Calculated properties

Mo₃N₄ [P321, No. 150]
functional: r²SCAN
mass density: 7.66 g/cm³
cohesive energy: 5.60 eV per atom
total density of states (TDOS) at EF: 0.36 per eV per atom

CaY₂O₄ [I4̄2d, No. 122]
functional: HSE06
calculated E_gap: 6.06 eV

colquiriite-type LiCaFeF₆
functional: r²SCAN+U
enthalpy of formation: -3.31 eV per atom

KNaHgGe [P2₁/m, No. 11]
functional: r²SCAN+rVV10
calculated E_gap: 0.00 eV